First-principles data

HBr adsorbed on bare monoclinic ZrO2(001), coverage 0.93 per nm², reacted: split into Br (on Zr) and H (on O), 1 Br-H bond opened
functional: r2SCAN+rVV10
remark: the surface is metastable, as it has a lower form
shortest Br_ads–Zr_surf bond distance: 2.61 angstrom
shortest H_ads–O_surf bond distance: 0.96 angstrom
d_min(H···Br) for O-H···Br hydrogen bonds donated by the surface: 2.52 angstrom